Calculated properties

With r2SCAN, we obtain for a (010) slab of TiNb2B4 (Immm, no. 71) a surface energy per unit area of 3.45 J m⁻².

With r2SCAN, we obtain for a (100) slab of Mn8CoNiPt6 (P42/mcm, no. 132) a surface energy per unit area of 2.11 J m⁻².

With r2SCAN, we obtain for a (110) slab of Cd2SnSiP4 (I-4, no. 82) a surface energy per unit area of 0.75 J m⁻².

With r2SCAN, we obtain for a (100) slab of Pb8RhTi15O39F (Cm, no. 8) (remark: may be polar) a surface energy per unit area of 0.73 J m⁻².

With r2SCAN+rVV10, we obtain for the (001) surface of Ag2HgSnSe3S (Cm) a surface energy per unit area of 0.34 J m⁻².

Calculations on a (10-14) slab of ordered CdTe0.125S1.875 (R3, no. 146) with r2SCAN+rVV10 yield a surface energy per unit area of 0.65 J m⁻².

With r2SCAN, we obtain for a (111) slab of L12 VAl3 a surface energy per unit area of 1.06 J m⁻².

With r2SCAN, we obtain for a (11-20) slab of Ca7SnTe8F48 (R3m, no. 160) (remark: perhaps lowered by a distortion) a surface energy per unit area of 0.30 J m⁻².

With r2SCAN, we obtain for a (110) slab of K3Bi2V3O12 (C2/c, no. 15) a surface energy per unit area of 0.44 J m⁻².

Calculations on the (010) surface of Cu2S (Cmcm) with r2SCAN yield a surface energy per unit area of 0.36 J m⁻².

With r2SCAN, we obtain for the (103) surface of ScIr2Si2 (I4/mmm) a surface energy per unit area of 1.89 J m⁻².

With r2SCAN, we obtain for a (321) slab of Mg4Ir6PtAs6 (Im-3m, no. 229) a surface energy per unit area of 1.14 J m⁻².